First-principles data

N2 adsorbed on Ru(0001) with an O precoverage of 11.8 nm⁻², 1.02 nm² cell / rev-vdW-DF2 / d_min(N–Ru), adsorbate N to surface Ru: 2.02 Å / length of the N–N bond in the adsorbed state: 1.11 Å